Calculated properties

CO₂ (P4₂/mnm) was studied in r2SCAN+rVV10 (remark: doubtful: it includes the strain energy of another functional's geometry), where its energy per atom referenced to the Pa3̄ structure equals 8.45 meV atom⁻¹.